ordered GeS0.25Se0.25Te0.5 in #166 / r2SCAN (remark: doubtful: the gap is so narrow that the bands may be inverted) / directional harmonic mean hole mass ⟨1/mh*⟩⁻¹: 0.022 m_e
SrAu2In5 in #12 / MACE-MPA-0 (machine-learned potential) / formation enthalpy: -0.35 eV atom⁻¹